Computed values

rev-vdW-DF2//r²SCAN+rVV10 run on amorphous SiO2 surface bearing 4.1 OH groups per nm², reaction O-H* + Ru(dmbd)(CO)3 → O-Ru(CO)3(dmbd·H)* (Ru(dmbd)(CO)3 = tricarbonyl(2,3-dimethylbutadiene)ruthenium) at a full inhibitor layer of butylphosphonic acid (bound by BuPO3H2 + OH* → PC4H10O3* + H2O; 3.4 per nm²), less one molecule per cell,, 1.45 nm² periodic slab model (remark: not checked against measurements; an unconfirmed saddle; one patch of a glass that a learned potential made; the slab has a lower form) finished: energy of the transition state with respect to the separated reactants = 1.28 eV, transition-state energy relative to the adsorbed state = 2.01 eV